Simulation summary

At the DFT (PBEsol) level, ScH$_2$Cl in P6/mmm shows a bulk modulus K of 74 GPa.

According to DFT (PBEsol), MgMnC2O6 in R-3 has a bulk modulus K of 111 GPa.

According to MACE-MPA-0 (machine-learned potential), PbB$_2$SnO$_6$ in R-3 has a bulk modulus K of 109 GPa.

At the EAM (force field) level, Ta$_2$Zr$_3$ in P3m1 (remark: doubtful: it relaxed to a cell whose proportions differ from the given one's by over 8%) shows a bulk modulus K of 108 GPa.

According to DFT (PBE), Au$_4$ScY$_3$ in Im-3m has a bulk modulus K of 89 GPa.

According to SevenNet-l3i5+D3(BJ) (machine-learned potential), Mg2SnGeO6 in R3 has a bulk modulus K of 177 GPa.

According to MACE-MPA-0 (machine-learned potential), MoMn6Co in P-6m2 has a bulk modulus K of 145 GPa.

At the r2SCAN meta-GGA level, GaIn$_2$As$_3$ in P3m1 shows a bulk modulus K of 61 GPa.

At the PET-OMat-S (machine-learned potential) level, InAu in P4/mmm (initial space group Cmmm) shows a bulk modulus K of 64 GPa.

At the GFN1-xTB (tight binding) level, SnSi$_5$ in P3m1 shows a bulk modulus K of 76 GPa.

According to PET-OMat-S (machine-learned potential), In$_2$PSb in P-4m2 has a bulk modulus K of 46 GPa.

According to r2SCAN meta-GGA, TiSiC$_2$ in P3m1 has a bulk modulus K of 192 GPa.

At the MACE-MPA-0 (machine-learned potential) level, RhCo in P3m1 (P3m1 order with 38% unlike pairs) shows a bulk modulus K of 228 GPa.

According to SevenNet-l3i5+D3(BJ) (machine-learned potential), SbAlSe$_2$Te in R3m has a bulk modulus K of 36 GPa.

According to PET-OMat-S (machine-learned potential), SiNbAlC in P-3m1 has a bulk modulus K of 132 GPa.

According to Stillinger-Weber (force field), ordered CdSe0.25S0.25Te0.5 in #6 has a bulk modulus K of 48 GPa.

According to DFT (PBE), cesium strontium bromide in Pm-3m (at the lattice parameters of CsCaBr$_3$) has a bulk modulus K of 30 GPa.

At the DFT-LDA level, cubic indium(III) nitride shows a bulk modulus K of 137 GPa. Experiment gives InN (wurtzite, P63mc) a bulk modulus of 126 GPa.

According to PET-OMAD-S (machine-learned potential), Al4SbAs3 in P-43m has a bulk modulus K of 62 GPa.

At the PET-OMAD-S (machine-learned potential) level, TaNbGe2Si2 in Cm shows a bulk modulus K of 154 GPa.

According to EAM (force field), Pt$_3$Co$_3$Fe$_2$ in R-3m has a bulk modulus K of 265 GPa.

According to MACE-MPA-0 (machine-learned potential), SnCSi6 in P-42m has a bulk modulus K of 74 GPa.

According to PET-MAD-S 1.6 (machine-learned potential), GeSn$_5$N$_8$ in I-4 has a bulk modulus K of 113 GPa.

According to PET-OMat-S (machine-learned potential), Al$_2$SrTe$_4$ in I422 has a bulk modulus K of 23 GPa.

According to MACE-MPA-0 (machine-learned potential), SrSc2HfO6 in Pmc21 has a bulk modulus K of 156 GPa.

According to DFT (PBE), Nb$_2$SrBaO$_6$ in Fm-3m has a bulk modulus K of 172 GPa.

According to MACE-MPA-0+D3(BJ) (machine-learned potential), Hf3ZrS6Se2 in Cm has a bulk modulus K of 39 GPa.

According to SevenNet-0 (machine-learned potential), Ti$_2$PbCaO$_6$ in Pmm2 has a bulk modulus K of 66 GPa.

At the PET-OMAD-S (machine-learned potential) level, MoNb$_2$Ge$_2$Si$_4$ in Cm shows a bulk modulus K of 162 GPa.

At the EAM (force field) level, NiFe$_4$ in Fmmm shows a bulk modulus K of 181 GPa. In the lab, Fe0.8Ni0.2 (alloy, ε (hcp), P63/mmc) shows a bulk modulus of 171.8 GPa (high-pressure phase, extrapolated to zero pressure, diamond-anvil XRD).

According to DFT (PBEsol), HgMgSeTe in R3m has a bulk modulus K of 42 GPa.

At the PET-OMat-S (machine-learned potential) level, NaScNi4Si2 in P-6m2 shows a bulk modulus K of 66 GPa.